ordered Sn0.25Si0.25Ge0.5 [Pm], uniaxially strained by +1% along [010]
functional: DFT (PBEsol)
computed band gap: 0.00 eV